DFT results

With PBEsol, we obtain for a substitutional silicon impurity at the germanium site in tetragonal Co$_{2}$AlGe (P4/mmm, #123) (substitution level 1/8) an energy of substitution of -0.86 eV.
Calculations on cubic BaCaScTaO$_{6}$ (F$\bar{4}$3m, #216) with LDA yield a reciprocal of the direction-averaged inverse hole effective mass of 1.230 m₀ and a highest Gamma-point phonon wavenumber of the calculated cell of 883.4 1/cm.